HSE06 gives TmFe4Si2 (P42/mnm) a calculated band gap Eg of 0.00 eV. r2SCAN predicts that the (11-20) surface of TlSbTeO6 (P312) (5.3 Å film) has a calculated band gap Eg of 2.75 eV.